Calculated properties

[rVV10] Nb2W2S3Se5 [Pm], neutral S-on-Se antisite (site 5 of 5), 24-atom cell, from the pure elements: formation enthalpy = -0.56 eV
[hybrid DFT (HSE06)] PbSn₃S₄ [Pm, #6], neutral Pb self-interstitial, 32-atom cell, from the pure elements (remark: doubtful: it includes the strain energy of another functional's geometry): formation enthalpy = 3.36 eV
[r²SCAN-L] MoNiCu [P6̄m2, #187], neutral Mo-on-Cu antisite defect, 36-atom cell, from the pure elements (remark: doubtful: it includes the strain energy of another functional's geometry): formation enthalpy = 1.50 eV
[r²SCAN+SOC] Ru₂Pt₅AgAl₇ [Cm, #8], neutral Ru monovacancy (site 1 of 2), 45-atom cell, from the pure elements (remark: doubtful: it includes the strain energy of another functional's geometry): formation enthalpy = 1.19 eV
[PET-OMat-S (machine-learned potential)] PdAu2Al6 [C2/m], neutral Au vacancy, 45-atom cell, from the pure elements: formation enthalpy = 2.48 eV
[SevenNet-l3i5 (machine-learned potential)] Pd9Ag2Sn [P4/mmm], neutral He interstitial, 24-atom cell, from the pure elements: formation enthalpy = 1.74 eV
[MACE-MPA-0 (machine-learned potential)] KBaSb [P31m, #157], neutral Ba self-interstitial, 27-atom cell, from the pure elements: formation enthalpy = 1.13 eV
[MACE-MPA-0 (machine-learned potential)] RhCo6Ni2Al3 [Fmmm], neutral Rh-on-Co antisite (next to 4 Al, 4 Co, 2 Ni and 2 Rh), 36-atom cell, from the pure elements: formation enthalpy = -0.34 eV
[hybrid DFT (HSE06)] InGa3AlSb5 [P1], neutral Sb vacancy (next to 1 Al and 3 Ga), 30-atom cell, from the pure elements (remark: doubtful: it includes the strain energy of another functional's geometry): formation enthalpy = 4.08 eV
[DFT (PBEsol)] CdZn4Se2Te3 [Cm], neutral Se vacancy (next to 2 Cd and 2 Zn), 30-atom cell, from the pure elements: formation enthalpy = 2.89 eV
[r²SCAN+SOC] MoSi [P4/nmm, #129], neutral B interstitial, 32-atom cell, Mo-rich: formation enthalpy = 0.97 eV
[r²SCAN+rVV10] In₄Ga₄As₃Sb₅ [P1, #1], neutral Ga monovacancy (site 3 of 4), 32-atom cell, from the pure elements (remark: doubtful): formation enthalpy = 2.36 eV
[DFT (PBEsol)] NaSc₂BiO₆ [R3, #146], neutral Bi monovacancy, 40-atom cell, from the pure elements: formation enthalpy = 10.09 eV
[DFT (PBEsol)] Zn₄S₂SeTe [P3m1, #156], neutral Te monovacancy (site 1 of 2), 48-atom cell, from the pure elements: formation enthalpy = 1.89 eV
[DFT-LDA] MgSnZn₂O₄ [Cm, #8], neutral Zn monovacancy (site 1 of 2), 32-atom cell, from the pure elements (remark: doubtful: it includes the strain energy of another functional's geometry): formation enthalpy = 1.94 eV
[DFT (r2SCAN)] ScIn2AlO6 [R3], neutral Al-on-In antisite (site 2 of 2), 40-atom cell, from the pure elements: formation enthalpy = -3.14 eV
[TPSS] platinum disulfide [Fd3̄m, #227], neutral Pt monovacancy, 24-atom cell, S-rich (remark: doubtful: it includes the strain energy of another functional's geometry): formation enthalpy = 2.75 eV
[optB88-vdW] YGaGe [P3m1, #156], neutral Ge monovacancy, 24-atom cell, from the pure elements (remark: doubtful: it includes the strain energy of another functional's geometry): formation enthalpy = 0.35 eV
[hybrid DFT (HSE06)] FrHClBr [Pm, #6], neutral Br monovacancy, 32-atom cell, from the pure elements (remark: doubtful: it includes the strain energy of another functional's geometry): formation enthalpy = 3.52 eV
[DFT (PBEsol)] MgHg3Te4 [Pmn21], neutral Te-on-Hg antisite (site 2 of 2), 32-atom cell, from the pure elements: formation enthalpy = 1.54 eV
[r²SCAN+D3(BJ)-ATM] Hf₂SnS₆, neutral S monovacancy in a sheet, 36-atom cell, from the pure elements (remark: doubtful: it includes the strain energy of another functional's geometry): formation enthalpy = 1.93 eV
[LAK] ordered SnS₁.₅Se₀.₅ [P3m1, #156], neutral Kr interstitial, 24-atom cell, from the pure elements (remark: doubtful: it includes the strain energy of another functional's geometry): formation enthalpy = 3.58 eV
[rVV10] Hf2ZrTiSe8 [P3m1], neutral F interstitial, 36-atom cell, from the pure elements: formation enthalpy = -1.85 eV
[HSE06+D3(BJ)] TaSn₃S₈ [P3̄m1, #164], neutral Ta-on-Sn antisite defect (site 1 of 2), 36-atom cell, from the pure elements (remark: doubtful: it includes the strain energy of another functional's geometry): formation enthalpy = -1.25 eV
[DFT (r2SCAN)] TaNbCo₈Al₂ [P3m1, #156], neutral Al monovacancy (next to 3 Al, 12 Co and 1 Nb), 36-atom cell, from the pure elements: formation enthalpy = 2.65 eV
[DFT-LDA] GaAl₃As₃Sb [P3m1, #156], neutral Al-on-Sb antisite defect, 32-atom cell, from the pure elements (remark: doubtful: it includes the strain energy of another functional's geometry): formation enthalpy = 1.73 eV
[AM05] TlHgInCl₆ [P312, #149], neutral Cl self-interstitial, 27-atom cell, from the pure elements (remark: doubtful: it includes the strain energy of another functional's geometry): formation enthalpy = 1.11 eV
[DFT (r2SCAN)] trigonal gadolinium trihydride, neutral H monovacancy (5-fold site), 24-atom cell, Gd-rich (remark: doubtful: it includes the strain energy of another functional's geometry): formation enthalpy = -0.05 eV
[DFT-LDA] Sc₂ZrNiCu₂Al₃ [Amm2, #38], neutral Sc-on-Cu antisite defect, 36-atom cell, from the pure elements (remark: doubtful: it includes the strain energy of another functional's geometry): formation enthalpy = 1.90 eV
[DFT (PBEsol)] Y4ZnSe3 [I4/mmm], neutral Zn vacancy, 32-atom cell, from the pure elements: formation enthalpy = 1.14 eV
[hybrid DFT (HSE06)] YScGe₂O₇ [C2, #5], neutral O monovacancy (site 2 of 4), 33-atom cell, from the pure elements: formation enthalpy = 4.19 eV
[r²SCAN+D3(BJ)-ATM] NaAlP2S6 [Fdd2], neutral Al vacancy, 40-atom cell, from the pure elements: formation enthalpy = 5.92 eV